With r²SCAN, we obtain for Cd4ZnS4Te in I-4m2 a lowest ω_opt(Γ) (< 0 if imaginary) of 29.17 cm^-1, a direction-averaged lattice contribution to the thermal conductivity at 300 K of 3.766 W/(m·K), a 300 K lattice thermal conductivity (LTC) transverse to the c axis of 4.557 W/(m·K) and a mean phonon thermal conductivity κ_ph at 300 K, excluding phonon-isotope scattering of 3.853 W/(m·K).